Computed values

DFT (PBE) gives Pt2Co4La3Ge6 (#99) a ΔE_f of -0.7 eV atom⁻¹. PET-MAD-S 1.6 (machine-learned potential) gives BaAg4PSb (R3m) a ΔE_f of -0.4 eV atom⁻¹. DFT-LDA gives a 2D sheet of BiSbS3 a ΔE_f of -0.4 eV atom⁻¹. DFT (PBE) gives BaSrFeH6 (F-43m) a ΔE_f of -0.6 eV atom⁻¹. DFT (PBE) gives BiLi2AsO6 (#146) (remark: doubtful: it includes the strain energy of another functional's geometry) a ΔE_f of -1.3 eV atom⁻¹. PET-MAD-S 1.6 (machine-learned potential) predicts that Al2GaInSb4 (#6) has a ΔE_f of -0.2 eV atom⁻¹. DFT (PBEsol) gives GaIn2P3 (#44) a ΔE_f of -0.3 eV atom⁻¹. r2SCAN meta-GGA gives Ti2PbGeO6 (#99) (remark: doubtful: it includes the strain energy of another functional's geometry) a ΔE_f of -2.5 eV atom⁻¹. DFT (PBE) predicts that B2 lithium chloride has a ΔE_f of -1.6 eV atom⁻¹. In experiments on LiCl (NaCl type, Fm-3m), the formation enthalpy is -401.7 kJ/mol (298 K). SevenNet-l3i5 (machine-learned potential) gives copper monosulfide (CuS) (#225) a ΔE_f of -0.1 eV atom⁻¹. In the lab, CuS (P63/mmc) shows a formation enthalpy of -53.1 kJ/mol (298 K). PET-OMat-S (machine-learned potential) predicts that TaNb4C5 (Amm2) has a ΔE_f of -0.2 eV atom⁻¹. MS2 gives wurtzite InN (P63mc) (remark: doubtful: it includes the strain energy of another functional's geometry) a ΔE_f of 0.1 eV atom⁻¹. Experimentally, it has a formation enthalpy of -4.8 kcal/mol (298 K).